Computed values

Crystal; Symmetry; Case; Functional; Result
Ni2SiO4 olivine; -; (010) slab, terminated by a half-occupied layer of Ni, with O beneath; r2SCAN+U; "occupied surface-state level above the bulk VBM 0.33 eV; lowest empty surface level below the bottom of the conduction band 1.72 eV; mean in-plane tensile surface stress 0.4 N/m"
Gd2W4O15; P21/c; (010) slab, terminated by a half-occupied layer of O, with O, O, W, O, a half-occupied layer of O and W beneath; DFT (r2SCAN); "occupied surface-state level above the bulk VBM 0.43 eV; mean in-plane tensile surface stress 0.0 N/m"